Calculated properties

With HSE06+D3(BJ), we obtain for neutral interstitial Nb (Nb_i) in NbTe5 in Cmcm, #63 (36-atom cell, Nb-rich) (remark: doubtful: it includes the strain energy of another functional's geometry) a formation enthalpy of -0.7 eV.

With SevenNet-l3i5 (machine-learned potential), we obtain for a neutral Te-on-Sb antisite (TeSb) (site 4 of 4) in Sb4SeTe5 in Imm2, #44 (30-atom cell, from the pure elements) a formation enthalpy of -0.2 eV.

With DFT (PBEsol), we obtain for a neutral Sn-on-Ge antisite (SnGe) (site 5 of 9) in Sn3Ge9Si2 in P1, #1 (28-atom cell, from the pure elements) a formation enthalpy of 0.2 eV.

With rVV10, we obtain for neutral interstitial Ti (Ti_i) in Mo3TiSe8 in P-6m2, #187 (36-atom cell, from the pure elements) (remark: doubtful: the cells may differ in a second way, such as a distortion that only some of them made, so their differences needn't come from the stated change) a formation enthalpy of -0.4 eV.

Calculations on a neutral Ti-on-La antisite in LaTi2Rh2 in I4/mmm (25-atom cell, from the pure elements) with r2SCAN+SOC (remark: doubtful: it includes the strain energy of another functional's geometry) yield a formation enthalpy of 2.1 eV.

Calculations on a neutral vacancy on the Pt sublattice (VPt) in InPt2ScSr in I-4m2, #119 (25-atom cell, from the pure elements) with optB88-vdW (remark: doubtful: it includes the strain energy of another functional's geometry) yield a formation enthalpy of 2.5 eV.

With r2SCAN meta-GGA, we obtain for a neutral Rh vacancy (14-fold site) in Rh3CoGa4 in P4/mmm (32-atom cell, from the pure elements) (remark: doubtful) a formation enthalpy of 1.4 eV.

With AM05, we obtain for a neutral vacancy on the Y sublattice (VY) in Tl2YNaCl6 in R-3, #148 (40-atom cell, from the pure elements) (remark: doubtful: it includes the strain energy of another functional's geometry) a formation enthalpy of 9.6 eV.

Calculations on a neutral vacancy on the F sublattice (VF) in RhCaAsF in P4/nmm, #129 (32-atom cell, from the pure elements) with r2SCAN meta-GGA yield a formation enthalpy of 6.3 eV.

Calculations on a neutral I-on-Pd antisite in Cs2PdI2Br4 in I4/mmm (36-atom cell, from the pure elements) with GAM (remark: doubtful: it includes the strain energy of another functional's geometry) yield a formation enthalpy of 2.1 eV.

With SCAN+rVV10, we obtain for a neutral Ne interstitial in AgAl in P21/m (32-atom cell, Ag-rich) (remark: doubtful: it includes the strain energy of another functional's geometry) a formation enthalpy of 4.0 eV.

Calculations on a neutral Ga-on-Mg antisite (GaMg) (next to 8 Au, 2 Ga and 4 Mg) in GaAu6Mg5 in C2/m, #12 (24-atom cell, from the pure elements) with DFT-LDA yield a formation enthalpy of 1.1 eV.

With optPBE-vdW, we obtain for a neutral vacancy on the Ti sublattice (VTi) in Zn9Ti2La in C2/m, #12 (36-atom cell, from the pure elements) (remark: doubtful: it includes the strain energy of another functional's geometry) a formation enthalpy of 1.8 eV.

Calculations on a neutral Cu interstitial (Cu_i) in Pb2CaSrTe4 in P2/m, #10 (32-atom cell, from the pure elements) with r2SCAN+SOC (remark: doubtful: it includes the strain energy of another functional's geometry) yield a formation enthalpy of 1.6 eV.

Calculations on a neutral Sb-on-Ir antisite (SbIr) (site 3 of 3) in SnIr4Sr2Sb3 in P-4m2, #115 (30-atom cell, from the pure elements) with optB88-vdW (remark: doubtful: it includes the strain energy of another functional's geometry) yield a formation enthalpy of 2.0 eV.

Calculations on a neutral vacancy on the Ir sublattice (VIr) in SnZnPdIr in I-4m2, #119 (32-atom cell, from the pure elements) with PET-OMAD-S (machine-learned potential) yield a formation enthalpy of 0.6 eV.

With HSE06 hybrid DFT, we obtain for a neutral Ge vacancy (site 1 of 6) in Sn3Ge3Si in P1 (42-atom cell, from the pure elements) (remark: doubtful: it includes the strain energy of another functional's geometry) a formation enthalpy of 2.3 eV.

With r2SCAN meta-GGA, we obtain for a neutral vacancy on the Mo sublattice (VMo) in Pd3Mo in I4/mmm, #139 (36-atom cell, Mo-rich) a formation enthalpy of 0.7 eV.

With HSE06 hybrid DFT, we obtain for a neutral Mo-on-Ta antisite (MoTa) in Mo2TaTi in P4/mmm, #123 (32-atom cell, from the pure elements) (remark: doubtful: it includes the strain energy of another functional's geometry) a formation enthalpy of -0.1 eV.

With MACE-MPA-0 (machine-learned potential), we obtain for a neutral vacancy on the O sublattice (VO) in ZrSc2O in Cmmm, #65 (36-atom cell, from the pure elements) a formation enthalpy of 6.4 eV.

Calculations on a neutral vacancy on the Rb sublattice (VRb) in Rb3OI in P63/mmc, #194 (30-atom cell, from the pure elements) with DFT (PBEsol) yield a formation enthalpy of 2.0 eV.

Calculations on a neutral Co vacancy in CoAsO4 in Pnc2 (48-atom cell, from the pure elements) with r2SCAN meta-GGA yield a formation enthalpy of 6.0 eV.

Calculations on a neutral vacancy on the vanadium sublattice (v_V) in W3V2N5 in P-6m2, #187 (40-atom cell, from the pure elements) with OFR2 (remark: doubtful: it includes the strain energy of another functional's geometry) yield a formation enthalpy of 3.2 eV.

Calculations on a neutral Mn-on-Zr antisite (MnZr) (site 1 of 2) in MnTiZr2S6 in R3, #146 (30-atom cell, from the pure elements) with r2SCAN meta-GGA (remark: doubtful: it includes the strain energy of another functional's geometry) yield a formation enthalpy of 1.9 eV.

With TM, we obtain for neutral interstitial Zr (Zr_i) in Al2Zr6P in P-62m, #189 (27-atom cell, from the pure elements) (remark: doubtful: it includes the strain energy of another functional's geometry) a formation enthalpy of 2.3 eV.

With SevenNet-0 (machine-learned potential), we obtain for neutral interstitial F (F_i) in InNaRb2F6 in Fm-3m, #225 (30-atom cell, from the pure elements) a formation enthalpy of 0.2 eV.

With r2SCAN+D3(BJ)-ATM, we obtain for a neutral Y-on-Sn antisite (YSn) in SnYLa2 in P4/mmm, #123 (32-atom cell, from the pure elements) a formation enthalpy of 3.0 eV.

Calculations on a neutral O interstitial (O_i) in Cu4CsS3 in P4/mmm, #123 (32-atom cell, from the pure elements) with SevenNet-l3i5 (machine-learned potential) yield a formation enthalpy of -0.8 eV.

Calculations on a neutral vacancy on the Al sublattice (VAl) (next to 2 Rh and 6 Ru) in Al3RhRu2 in P-3m1, #164 (36-atom cell, from the pure elements) with MACE-MPA-0 (machine-learned potential) yield a formation enthalpy of 4.0 eV.

Calculations on a neutral vacancy on the Tl sublattice (VTl) (6-fold site) in Tl3Cs2Br5 in C2/m, #12 (30-atom cell, from the pure elements) with r2SCAN+D3(BJ)-ATM yield a formation enthalpy of 2.4 eV.

With r2SCAN meta-GGA, we obtain for a neutral Pb-on-Te antisite (PbTe) in Pb4SSe2Te in P2/m, #10 (32-atom cell, from the pure elements) a formation enthalpy of 2.6 eV.

Calculations on a neutral H interstitial (H_i) in Pt2Ta in Immm, #71 (27-atom cell, Ta-rich) with PET-MAD-S 1.6 (machine-learned potential) yield a formation enthalpy of 0.6 eV.